## GaF3(01-12) at its fivefold site, reaction Ga* + 3 F* + Hhfac(g) → Ga vacancy + GaF2(hfac)(g) + HF(g) at a top Ga atom (originally bonded to 5 F), 2.01 nm² cell
HSE06-D3(BJ)//r2SCAN+rVV10 results
remark: r2SCAN+rVV10 missed its lab check on which materials etch
overall reaction energy per removed atom: 3.41 eV

## (001) surface of SnF₄, reaction Sn* + 4 F* + Ga(NMe2)3(g) → Sn vacancy + SnF3(NMe2)(g) + GaF(NMe2)2(g) at a top Sn atom (originally bonded to 6 F), 1.65 nm² surface cell
HSE06-D3(BJ)//r2SCAN+rVV10 results
remark: r2SCAN+rVV10 missed its lab check on which materials etch
overall reaction energy per removed atom: 3.61 eV

## non-crystalline HfF₄, reaction Hf* + 4 F* + Sn(acac)2(g) → Hf vacancy + HfF3(acac)(g) + SnF(acac)(g) at a top Hf atom (originally bonded to 6 F), 1.39 nm² surface cell
rev-vdW-DF2//r2SCAN+rVV10 results
remark: r2SCAN+rVV10 missed its lab check on which materials etch; one site of one small amorphous model
overall reaction energy per removed atom: 1.79 eV

## fluorinated β-Ga₂O₃(010) with 11.6 F/nm², reaction Ga* + 3 F* + HNMe2(g) → Ga vacancy + GaF2(NMe2)(g) + HF(g) at a top Ga atom (originally bonded to 3 F and 2 O), 1.37 nm² surface cell
r2SCAN+rVV10 results
remark: this method missed its lab check on which materials etch; the surface is metastable, as it has a lower form
overall reaction energy per removed atom: 5.21 eV

## (0001) surface of LaF₃, reaction La* + 3 F* + CH3COOH(g) → La vacancy + LaF2(CH3COO)(g) + HF(g) at a top La atom (originally bonded to 9 F), 1.33 nm² surface cell
r2SCAN+rVV10 results
remark: this method missed its lab check on which materials etch
overall reaction energy per removed atom: 6.10 eV

## (011̄2) surface of InF₃, reaction In* + 3 F* + HCl(g) → In vacancy + InF2Cl(g) + HF(g) at a top In atom (originally bonded to 6 F), 1.17 nm² surface cell
rev-vdW-DF2//r2SCAN+rVV10 results
remark: r2SCAN+rVV10 missed its lab check on which materials etch
overall reaction energy per removed atom: 3.67 eV

## fluorinated monoclinic ZrO2(-111), with 18.0 F per nm², reaction Zr* + 4 F* + 3 Hhfac(g) → Zr vacancy + ZrF(hfac)3(g) + 3 HF(g) at a top Zr atom (originally bonded to already come out onto the surface, 6.4 Å from its site, and has 6 F), in a rebuilt form of the surface, 1.33 nm² cell
ωB97M-V//r2SCAN+rVV10 results
remark: r2SCAN+rVV10 missed its lab check on which materials etch; the surface has many rebuilt forms, and lower ones may exist; the surface is metastable, as it has a lower form
overall reaction energy per removed atom: 1.90 eV

## fluorinated α-Al2O3(0001), with 15.3 F per nm², reaction Al* + 3 F* + 2 HI(g) → Al vacancy + AlFI2(g) + 2 HF(g) at a top Al atom (originally bonded to 3 O and 3 F), 1.37 nm² cell
RPBE//r2SCAN+rVV10 results
remark: r2SCAN+rVV10 missed its lab check on which materials etch
overall reaction energy per removed atom: 3.00 eV

## ZnCl₂(s) (Pna21), etch reaction ZnCl2(s) + 2 Hacac(g) → Zn(acac)2(g) + 2 HCl(g)
RPBE//r2SCAN+rVV10 results
remark: only r2SCAN+rVV10 has a lab check's verdict
overall reaction energy per removed atom: 1.13 eV

## bulk CoCl2 (R-3m), etch reaction CoCl2(s) + 2 CH3OH(g) → Co(OCH3)2(g) + 2 HCl(g)
ωB97M-V//r2SCAN+rVV10 results
remark: only r2SCAN+rVV10 has a lab check's verdict
overall reaction energy per removed atom: 4.03 eV

## ZrF₄(s) (C2/c), etch reaction ZrF4(s) + 4 CH3OH(g) → Zr(OCH3)4(g) + 4 HF(g)
ωB97M-V//r2SCAN+rVV10 results
remark: only r2SCAN+rVV10 has a lab check's verdict
overall reaction energy per removed atom: 4.46 eV

## AlF₃(s) (R-3c), etch reaction AlF3(s) + 2 pyridine(g) → AlF3(py)2(g) (py = pyridine)
rev-vdW-DF2//r2SCAN+rVV10 results
remark: only r2SCAN+rVV10 has a lab check's verdict
overall reaction energy per removed atom: 0.23 eV

## bare rutile TiO2(110), reaction Ti* + 4 HCOOH(g) → Ti vacancy holding 4 H + Ti(HCOO)4(g) at a top Ti atom (originally bonded to 5 O), 1.15 nm² cell
HSE06-D3(BJ)//r2SCAN+rVV10 results
remark: r2SCAN+rVV10 missed its lab check on which materials etch; sensitive to the slab's thickness
overall reaction energy per removed atom: -0.37 eV

## β-ZrF₄(100) slab, reaction Zr* + 4 F* + 2 NH3(g) → Zr vacancy + ZrF2(NH2)2(g) + 2 HF(g) at a top Zr atom (originally bonded to 6 F), 1.54 nm² surface cell
ωB97M-V//r2SCAN+rVV10 results
remark: r2SCAN+rVV10 missed its lab check on which materials etch
overall reaction energy per removed atom: 5.96 eV

## ZnF2(110), reaction Zn* + 2 F* + NH3(g) → Zn vacancy + ZnF2(NH3)(g) at a top Zn atom (originally bonded to 5 F), 1.65 nm² cell
ωB97M-V//r2SCAN+rVV10 results
remark: not checked against measurements
overall reaction energy per removed atom: 2.92 eV

## bulk LaCl3 (P63/m), etch reaction LaCl3(s) + 2 Hhfac(g) → LaCl(hfac)2(g) + 2 HCl(g)
rev-vdW-DF2//r2SCAN+rVV10 results
remark: only r2SCAN+rVV10 has a lab check's verdict
overall reaction energy per removed atom: 2.21 eV

## CdF2(111), reaction Cd* + 2 F* + Hhfac(g) → Cd vacancy + CdF(hfac)(g) + HF(g) at a top Cd atom (originally bonded to 7 F), 1.50 nm² cell
ωB97M-V//r2SCAN+rVV10 results
remark: r2SCAN+rVV10 missed its lab check on which materials etch
overall reaction energy per removed atom: 4.22 eV

## bulk NiCl2 (R-3m), etch reaction NiCl2(s) + CH4(g) → NiCl(CH3)(g) + HCl(g)
rev-vdW-DF2//r2SCAN+rVV10 results
remark: only r2SCAN+rVV10 has a lab check's verdict
overall reaction energy per removed atom: 3.87 eV

## MgCl₂(s) (R-3m), etch reaction MgCl2(s) + 2 Hacac(g) → Mg(acac)2(g) + 2 HCl(g)
r2SCAN+rVV10 results
overall reaction energy per removed atom: 1.54 eV

## chlorinated monoclinic HfO2(-111), with 9.2 Cl per nm², reaction Hf* + 4 Cl* + 4 Hacac(g) → Hf vacancy + Hf(acac)4(g) + 4 HCl(g) at a top Hf atom (originally bonded to 4 O and 3 Cl), 1.31 nm² cell
rev-vdW-DF2//r2SCAN+rVV10 results
remark: r2SCAN+rVV10 missed its lab check on which materials etch; includes the strain of a crowded layer; may include a rearrangement of the surface
overall reaction energy per removed atom: 0.30 eV

## NiO(s) (Fm-3m), etch reaction NiO(s) + 2 CH3COOH(g) → Ni(CH3COO)2(g) + H2O(g)
HSE06-D3(BJ)//r2SCAN+rVV10 results
remark: only r2SCAN+rVV10 has a lab check's verdict; a structure isn't fully relaxed; another spin state is close in energy
overall reaction energy per removed atom: 1.34 eV

## BaF₂(s) (Fm-3m), etch reaction BaF2(s) + CH4(g) → BaF(CH3)(g) + HF(g)
HSE06-D3(BJ)//r2SCAN+rVV10 results
remark: only r2SCAN+rVV10 has a lab check's verdict
overall reaction energy per removed atom: 6.81 eV

## bare bixbyite Y2O3(111), reaction Y* + 3 HCl(g) + TMEDA(g) → Y vacancy holding 3 H + YCl3(TMEDA)(g) (TMEDA = tetramethylethylenediamine) at a top Y atom (originally bonded to 5 O), 1.94 nm² cell
rev-vdW-DF2//r2SCAN+rVV10 results
remark: not checked against measurements
overall reaction energy per removed atom: -2.40 eV

## CuCl₂(s) (C2/m), etch reaction CuCl2(s) + 2 C2H6(g) → Cu(C2H5)2(g) + 2 HCl(g)
RPBE//r2SCAN+rVV10 results
remark: only r2SCAN+rVV10 has a lab check's verdict
overall reaction energy per removed atom: 3.48 eV